ZnOHF [Pmn2_1, no. 31]; DFT (r2SCAN); largest longitudinal piezoelectric stress coefficient: 0.90 C/m²; largest longitudinal piezoelectric strain coefficient: 8.0 pC/N; largest longitudinal piezoelectric voltage coefficient: 85.9 mV m/N; largest piezoelectric shear coefficient: 13.9 pC/N; hydrostatic piezoelectric coefficient: 4.0 pC/N; largest coupling of a longitudinal thickness vibration: 5.6 %
RbNa2TbCl6 [R3]; DFT (PBEsol); largest longitudinal piezoelectric stress coefficient: 0.46 C/m²; hydrostatic piezoelectric coefficient: 14.1 pC/N; largest coupling of a longitudinal thickness vibration: 5.9 %; largest transverse coefficient e31,f of a clamped film: 0.13 C/m²; largest harvesting figure e31,f²/ε: 0.2 GPa
chalcopyrite CaGeN2; DFT (PBEsol); largest longitudinal piezoelectric stress coefficient: 1.76 C/m²; hydrostatic piezoelectric coefficient: 0.0 pC/N; largest coupling of a longitudinal thickness vibration: 10.1 %; largest coupling of a shear thickness vibration: 44.2 %; largest transverse coefficient e31,f of a clamped film: 4.45 C/m²; largest harvesting figure e31,f²/ε: 100.1 GPa
K2MgCl4 [P21]; DFT (r2SCAN); largest longitudinal piezoelectric stress coefficient: 0.28 C/m²; largest transverse coefficient e31,f of a clamped film: 0.27 C/m²; largest harvesting figure e31,f²/ε: 0.9 GPa
Y2LiNaO4 [C2, no. 5]; DFT (PBEsol); largest longitudinal piezoelectric stress coefficient: 2.48 C/m²; hydrostatic piezoelectric coefficient: 7.9 pC/N; largest coupling of a longitudinal thickness vibration: 11.0 %; least principal strain coefficient in a field along the polar axis: -2.7 pC/N; largest coupling of a shear thickness vibration: 31.1 %; largest transverse coefficient e31,f of a clamped film: 3.03 C/m²
ZnSO4 [I-4, no. 82]; DFT (r2SCAN); largest longitudinal piezoelectric stress coefficient: 0.31 C/m²; largest longitudinal piezoelectric strain coefficient: 11.7 pC/N; largest longitudinal piezoelectric voltage coefficient: 246.2 mV m/N; largest piezoelectric shear coefficient: 39.1 pC/N; hydrostatic piezoelectric coefficient: 0.0 pC/N; largest coupling of a longitudinal thickness vibration: 5.6 %
Zn3Na7Cl13 [P6_3, no. 173]; DFT (r2SCAN); largest longitudinal piezoelectric stress coefficient: 0.31 C/m²; hydrostatic piezoelectric coefficient: 21.6 pC/N; largest coupling of a longitudinal thickness vibration: 9.7 %; least principal strain coefficient in a field along the polar axis: -11.4 pC/N; largest transverse coefficient e31,f of a clamped film: 0.47 C/m²; largest harvesting figure e31,f²/ε: 3.3 GPa
RbSbP2Se6 [P2_1, no. 4]; DFT (r2SCAN); largest longitudinal piezoelectric stress coefficient: 0.29 C/m²; largest longitudinal piezoelectric strain coefficient: 14.7 pC/N; largest longitudinal piezoelectric voltage coefficient: 149.8 mV m/N; largest piezoelectric shear coefficient: 23.8 pC/N; hydrostatic piezoelectric coefficient: 15.0 pC/N; largest coupling of a longitudinal thickness vibration: 4.0 %
Na3Li4Mg3Cl13 [P63]; DFT (r2SCAN); largest longitudinal piezoelectric stress coefficient: 0.14 C/m²; largest longitudinal piezoelectric strain coefficient: 9.3 pC/N; largest longitudinal piezoelectric voltage coefficient: 190.1 mV m/N; largest piezoelectric shear coefficient: 21.2 pC/N; hydrostatic piezoelectric coefficient: 4.5 pC/N; largest coupling of a longitudinal thickness vibration: 1.6 %
Zr2CeO6 [Pca2_1, no. 29]; DFT (PBEsol); largest longitudinal piezoelectric stress coefficient: 0.73 C/m²; largest longitudinal piezoelectric strain coefficient: 2.9 pC/N; largest longitudinal piezoelectric voltage coefficient: 11.7 mV m/N; largest piezoelectric shear coefficient: 5.9 pC/N; hydrostatic piezoelectric coefficient: 3.9 pC/N; largest coupling of a longitudinal thickness vibration: 0.7 %
Ba5O6 [Cm, no. 8]; DFT (PBEsol); largest longitudinal piezoelectric stress coefficient: 2.80 C/m²; largest longitudinal piezoelectric strain coefficient: 54.7 pC/N; largest longitudinal piezoelectric voltage coefficient: 125.4 mV m/N; largest piezoelectric shear coefficient: 53.6 pC/N; hydrostatic piezoelectric coefficient: 27.2 pC/N; largest coupling of a longitudinal thickness vibration: 28.0 %
SbAsF6 [Fdd2, no. 43]; DFT (r2SCAN); largest longitudinal piezoelectric stress coefficient: 1.00 C/m²; largest longitudinal piezoelectric strain coefficient: 39.1 pC/N; largest longitudinal piezoelectric voltage coefficient: 412.5 mV m/N; largest piezoelectric shear coefficient: 69.5 pC/N; hydrostatic piezoelectric coefficient: 8.6 pC/N; largest coupling of a longitudinal thickness vibration: 34.3 %
CaLi2SiO4 [Cm, no. 8]; DFT (PBEsol); largest longitudinal piezoelectric stress coefficient: 0.74 C/m²; largest longitudinal piezoelectric strain coefficient: 13.1 pC/N; largest longitudinal piezoelectric voltage coefficient: 104.7 mV m/N; largest piezoelectric shear coefficient: 38.9 pC/N; hydrostatic piezoelectric coefficient: 1.6 pC/N; largest coupling of a longitudinal thickness vibration: 4.5 %
OsBaNaH7 [C222_1, no. 20]; DFT (PBEsol); largest longitudinal piezoelectric stress coefficient: 0.41 C/m²; hydrostatic piezoelectric coefficient: 0.0 pC/N; largest coupling of a longitudinal thickness vibration: 4.4 %; largest transverse coefficient e31,f of a clamped film: 0.77 C/m²
Ti2Sm2O7 [P2_1, no. 4]; DFT (r2SCAN); largest longitudinal piezoelectric stress coefficient: 1.89 C/m²; largest longitudinal piezoelectric strain coefficient: 7.3 pC/N; largest longitudinal piezoelectric voltage coefficient: 24.9 mV m/N; largest piezoelectric shear coefficient: 7.3 pC/N; hydrostatic piezoelectric coefficient: 6.2 pC/N; largest coupling of a longitudinal thickness vibration: 4.2 %